DFT results

compound, symmetry, system, theory, remark, result
Pd2CaGeSi, I4mm, -, PBEsol, -, ab-plane ρ × λ 10.79 10⁻¹⁶ Ω m²; ρ0 × λ (∥ c) 11.96 10⁻¹⁶ Ω m²; polycrystalline Poisson's ratio ν (Hill average) 0.348; longitudinal sound velocity vl (polycrystalline) 4.838 km s⁻¹; polycrystalline transverse sound velocity 2.336 km s⁻¹; Debye temperature from elastic constants 300.2 K
Mg2AuIn, P4/mmm, -, r2SCAN, doubtful, ab-plane ρ × λ 9.345 10⁻¹⁶ Ω m²
ZrRh2Cu intermetallic, P4/mmm, -, r2SCAN, -, ab-plane ρ × λ 10.01 10⁻¹⁶ Ω m²; ρ0 × λ (∥ c) 17.61 10⁻¹⁶ Ω m²
LaPt2Al3 intermetallic, P6/mmm, -, PBEsol, -, ab-plane ρ × λ 10.72 10⁻¹⁶ Ω m²; ρ0 × λ (∥ c) 11.66 10⁻¹⁶ Ω m²; polycrystalline Poisson's ratio ν (Hill average) 0.304; longitudinal sound velocity vl (polycrystalline) 4.752 km s⁻¹; polycrystalline transverse sound velocity 2.522 km s⁻¹; Debye temperature from elastic constants 318.6 K
Si3C, R3m, at 2.5 GPa, PBEsol, -, ab-plane ρ × λ 12.51 10⁻¹⁶ Ω m²; ρ0 × λ (∥ c) 15.46 10⁻¹⁶ Ω m²
NbCu2 intermetallic, I4/mmm, -, BEEF-vdW, -, ab-plane ρ × λ 5.567 10⁻¹⁶ Ω m²; ρ0 × λ (∥ c) 9.080 10⁻¹⁶ Ω m²
MoAl intermetallic, P6_3/mmc, -, r2SCAN, -, ab-plane ρ × λ 7.135 10⁻¹⁶ Ω m²; ρ0 × λ (∥ c) 7.460 10⁻¹⁶ Ω m²
La3N2S, P-3m1, -, PBEsol, -, ab-plane ρ × λ 20.09 10⁻¹⁶ Ω m²; ρ0 × λ (∥ c) 110.9 10⁻¹⁶ Ω m²; polycrystalline Poisson's ratio ν (Hill average) 0.282; longitudinal sound velocity vl (polycrystalline) 5.399 km s⁻¹; polycrystalline transverse sound velocity 2.973 km s⁻¹; Debye temperature from elastic constants 363.0 K